First-principles data

Within r²SCAN+rVV10, a W atom (bonded to 6 C) of intact adsorbed W(CO)6 on bare NiAl (110) substrate (1.08 nm⁻² coverage) (remark: at best metastable, as a reacted form is lower) is found to have a smallest bond length d(W–C) of 2.01 angstrom, a longest W–C bond of 2.20 angstrom and a height h above the top non-H atom of the adsorbate-free slab of 2.5 angstrom.
Within r²SCAN+rVV10, a W atom (bonded to 6 C, and to Mg of the surface) of intact adsorbed W(CO)6 on bare MgO (100) substrate (0.71 nm⁻² coverage) is found to have a smallest bond length d(W–C) of 2.00 angstrom, a longest W–C bond of 2.28 angstrom, an adsorbate–surface W–Mg bond length of 3.40 angstrom and a height h above the top non-H atom of the adsorbate-free slab of 3.3 angstrom.